First-principles data

Within DFT-PBEsol, a Fe-for-Pt substitution in PtNiCu6 in P4/mmm (on 1 of 4 sublattice sites) is found to have a lattice constant a of 3.596 Å, a lattice constant c of 7.188 Å, a mean distance from the doped site to its 12 nearest neighbours of 2.546 Å and a change in volume per atom of -0.847 %.